When a (101) slab of cristobalite-type germanium dioxide (space group P4_12_12, No. 92) (8.2 Å film) is calculated with optB86b-vdW, the EA is 5.18 eV.
We ran LDA on a sheet of Hf2ZrTiSe8 (space group C2/m) (1 layer) and found that its EA is 5.55 eV.
When a two-dimensional crystal of MgSn3O4 (space group I4mm, No. 107) (1 layer) is calculated with LDA (remark: doubtful), the EA is 2.72 eV.
We ran HSE on a (10-11) slab of SrMn2F6 (space group P-31m, No. 162) (14.0 Å film) and found that its EA is 2.00 eV.
We ran HSEsol on a (100) slab of scandium(III) telluride (Sc2Te3) (space group Fddd, No. 70) (6.1 Å film) and found that its EA is 4.17 eV.
When neutral I on the Br site in a sheet of Bi2O2BrI (24-atom cell) is calculated with HSEsol (remark: doubtful), the EA is 4.80 eV.
We ran HISS on a (010) slab of Zn2SeTe (space group Cm, No. 8) (4.1 Å film) and found that its EA is 2.80 eV.
When a two-dimensional crystal of ZrSnS2Se2 (space group C2/m, No. 12) (3 layers) is calculated with HSE06+D3, the EA is 6.05 eV.
We ran LDA on the (100) surface of RbSrSb (space group P4/nmm) (14.0 Å film) and found that its EA is 2.79 eV.
We ran HSE12s on a (010) slab of SrTaF7 (space group P2_1/m, No. 11) (3.6 Å film) and found that its EA is 2.22 eV.
When a (100) slab of CsCuS (space group Cmcm, No. 63) (5.3 Å film) is calculated with HSE, the EA is 0.63 eV.
When a two-dimensional crystal of CaOBr (space group C2/m, No. 12) (1 layer) is calculated with r²SCAN, the EA is 4.15 eV.
When the (110) surface of chalcopyrite CuBSe2 (space group I-42d) (5.6 Å film) is calculated with r²SCAN, the EA is 4.52 eV.
When the (11-20) surface of Cd2Zn2S3Se (space group R3m) (8.0 Å film) is calculated with r²SCAN, the EA is 3.93 eV.
We ran rSCAN on a two-dimensional crystal of Ge2STe (space group Pmc2_1, No. 26) (1 layer) (remark: doubtful) and found that its EA is 3.44 eV.
When a (010) slab of Ga3Al3Sb2PAs3 (space group Cm, No. 8) (18.4 Å film) is calculated with GGA-PBEsol, the EA is 4.29 eV.
We ran GGA-PBEsol on a (110) slab of gamma-copper(I) iodide (space group F-43m, No. 216) (6.3 Å film) and found that its EA is 3.99 eV. Experimentally, CuI (F-43m) has an electron affinity of 3 eV.
We ran HSE on a (110) slab of SrScAgSSe2 (space group Cmcm, No. 63) (3.8 Å film) and found that its EA is 3.21 eV.
When a (010) slab of Rb2TiBr4I2 (space group C2/m, No. 12) (15.0 Å film) is calculated with r²SCAN, the EA is 4.84 eV.
We ran r²SCAN on a (110) slab of Ti2Pt2GaSb (space group I-42d, No. 122) (10.7 Å film) and found that its EA is 4.20 eV.
When a (001) slab of FePSe (space group P2_1/c, No. 14) (10.6 Å film) is calculated with r²SCAN+rVV10, the EA is 5.10 eV.
When a (001) slab of Cu2ZrSSeTe (space group C2/m, No. 12) (21.1 Å film) is calculated with GGA-PBEsol, the EA is 4.13 eV.
When the (11-20) surface of Y2SSeH2 (space group P-3m1) (7.5 Å film) is calculated with r²SCAN, the EA is 2.97 eV.
When a (110) slab of GaAlSb2 (space group I-42d, No. 122) (4.3 Å film) is calculated with LDA, the EA is 3.96 eV.